Computed values

LDA predicts that the gallium aluminum nitride GaAlN2 (No. 156) (P3m1 atomic arrangement with 12% mixed pairs) (remark: doubtful: it includes the strain energy of another functional's geometry) has an E_f of -1.3 eV/atom.
MS0 predicts that intermetallic Pt2Ni2AgRu3 (No. 107) (remark: doubtful: it includes the strain energy of another functional's geometry) has an E_f of 0.2 eV/atom.
SCAN predicts that the calcium nickel silicide CaNiSi2 (No. 194) (remark: doubtful: it includes the strain energy of another functional's geometry) has an E_f of -0.6 eV/atom.
LDA gives intermetallic Mg5Ag3 (No. 65) (remark: doubtful: it includes the strain energy of another functional's geometry) an E_f of -0.2 eV/atom.
MS1 gives K2N2F (No. 12) an E_f of -1.1 eV/atom.
PET-OMAD-S (machine-learned potential) predicts that SnGe4Pb (No. 156) has an E_f of 0.1 eV/atom.
r2SCAN predicts that the strontium molybdenum sulfide SrMoS4 (No. 141) has an E_f of -1.2 eV/atom.
r2SCAN gives GaIn4AsSb4 (No. 8) an E_f of -0.3 eV/atom.
r2SCAN gives Cu2CdGeS2Te2 (No. 42) an E_f of -0.3 eV/atom.
SCAN+rVV10 predicts that C4H6S (C2/c) has an E_f of 0.0 eV/atom.
optB88-vdW predicts that In4AlP2Sb3 (No. 5) (remark: doubtful: it includes the strain energy of another functional's geometry) has an E_f of 0.1 eV/atom.
PBEsol predicts that 51R-SiC has an E_f of -0.3 eV/atom. Experiment gives SiC (cubic, beta, F-43m) a formation enthalpy of -65.3 kJ/mol (298.15 K).